Computed values

With PET-OMat-S (machine-learned potential), we obtain for a neutral Sb vacancy in AlSb [F-43m] (32-atom cell, Sb-rich) a ΔEf of 3.33 eV.
Calculations on a neutral vacant S site (next to 3 Mg and 3 Pb) in Pb2Mg2SSe3 [P1] (supercell size: 32 atoms) with HSE06@PBE yield a computed max. energy gap near EF of 0.772 eV and a computed highest occupied to lowest unoccupied eigenvalue gap of 0.772 eV.
With vdW-DF-cx, we obtain for Al substituting for Ge (site 2 of 2) in SnGeC2 [P3m1] (1 in 8) (remark: doubtful: it includes the strain energy of another functional's geometry) an energy of substitution of -0.34 eV.
With HSE, we obtain for Sb substituting for Se (site 3 of 3) in Mo2SSe3 [P3m1] (1 in 12) a computed max. energy gap near EF of 0.658 eV and a computed highest occupied to lowest unoccupied eigenvalue gap of 0.000 eV.
With HSE, we obtain for the (100) surface plane of HfZrSe4 [I-4m2] (thickness t = 10.5 Å) a computed band gap of 1.16 eV.
Calculations on the (100) surface of TiSi [Cmmm] (10.9 Å film) with DFT-LDA (remark: doubtful: it includes the strain energy of another functional's geometry) yield a surface energy per unit area of 1.99 J/m².
Calculations on NiFe2CrTi4 [R3m] with PET-OMat-S (machine-learned potential) yield a GH of 66.64 GPa, a Young's modulus (Voigt–Reuss–Hill average) of 176.5 GPa, an elastic constant C11 of 249.7 GPa, an elastic constant C12 of 121.4 GPa, an elastic constant C13 of 130.6 GPa and an elastic constant C33 of 243.6 GPa.
Calculations on Ga at a substitutional site (site 1 of 2) in R8 Ge [R-3] (site fraction 1/32) with optB86b-vdW yield a D(E) averaged from about 0.4 eV below to about 0.4 eV above EF of 0.156 states/eV per atom.